{"compound": "rubidium sodium cobalt oxide (Rb₂Na₄Co₂O₅)", "space_group": "P4₂/mnm", "method": "r2SCAN+U", "remark": "without LO-TO splitting", "maximum zone-center phonon frequency (no LO-TO splitting) [cm-1]": 673}
{"compound": "strontium copper iridium oxide (SrCuIrO₆)", "space_group": "C2", "method": "r2SCAN", "remark": "without LO-TO splitting", "maximum zone-center phonon frequency (no LO-TO splitting) [cm-1]": 795}
{"compound": "copper indium aluminum telluride (Cu₂InAlTe₄)", "space_group": "I4̄2m", "method": "r2SCAN+rVV10", "remark": "without LO-TO splitting", "maximum zone-center phonon frequency (no LO-TO splitting) [cm-1]": 332}
{"compound": "YOF", "space_group": "P21/c", "method": "r2SCAN", "remark": "without LO-TO splitting", "maximum zone-center phonon frequency (no LO-TO splitting) [cm-1]": 611}